Task: estimate the transition-state theory on r2SCAN+rVV10 result for the reaction [C4H9S]* + Si(OH)(OtBu)3 → OH* + [C4H9S]Si(OtBu)3 (Si(OH)(OtBu)3 = tris(tert-butoxy)(hydroxy)silane) at a full inhibitor layer of butanethiol (bound by BuSH → C4H9S* + ½ H2; 6.1 per nm²) on pristine Cu(111) (1.48 nm² supercell, gas pressure 10 Pa) (remark: not checked against measurements; a surface atom is drawn up, over an unknown barrier; an inhibitor lifts off the surface, over an unknown barrier; from a constrained structure, not a true saddle; the final products' energy is unknown; with estimated vibrations).
Answer: log10 of net reaction events per site per second at 150 °C, disregarding competing reactions -55.9, log10 of net reaction events per site per second at 250 °C, disregarding competing reactions -45.6 and log10 of net reaction events per site per second at 350 °C, disregarding competing reactions -38.5

Task: estimate the r2SCAN+rVV10 result for the reaction Hf(NMe2)4 → C8H23HfN4* + H* (by C-H scission; Hf(NMe2)4 = tetrakis(dimethylamido)hafnium) at a full inhibitor layer of octylphosphonic acid (bound by OctPO3H2 → PC8H18O3* + ½ H2; 5.7 per nm²) on pristine Ru(0001) (supercell area of 1.57 nm²) (remark: not checked against measurements; a structure isn't fully relaxed; a surface atom is drawn up, over an unknown barrier; from a constrained structure, not a true saddle).
Answer: apparent barrier (transition state vs. separated reactants) 9.34 eV, activation barrier from the adsorbed state 9.91 eV and shift of the transition-state energy by the inhibitor, inhibited less uninhibited surface, each at its best site 12.91 eV

Q: What does transition-state theory on HSE06-D3(BJ)//r2SCAN+rVV10 give for the reaction O-H* + InMe3 → O-InMe2* + CH4 (InMe3 = trimethylindium) at a full inhibitor layer of butanethiol (bound by BuSH + OH* → C4H9S* + H2O; 3.3 per nm²), less one molecule per cell, on a-HfO2 with an OH site density of 6.7 sites/nm² (1.19 nm² supercell, gas pressure 10 Pa) (remark: not checked against measurements; one patch of a glass that a learned potential made; with estimated vibrations)?
A: The log10 of net reaction events per site per second at 150 °C, disregarding competing reactions is 1.9, the log10 of net reaction events per site per second at 250 °C, disregarding competing reactions is 1.3 and the log10 of net reaction events per site per second at 350 °C, disregarding competing reactions is 0.8.

Task: estimate the HSE06-D3(BJ)//r2SCAN+rVV10 result for the reaction O-H* + MoO2Cl2 → O-MoOCl2(OH)* on (0001) facet of hexagonal La2O3 bearing 10.0 hydroxyl (OH) groups per square nanometer (supercell area of 1.20 nm²) (remark: r2SCAN+rVV10 missed its lab check on barriers; a higher saddle may lie on the way; includes a surface proton's move; other bonds change too; the saddle may be that of another motion; the slab has a lower form; the surface has many forms, and lower ones may exist).
Answer: activation barrier from the adsorbed state 0.95 eV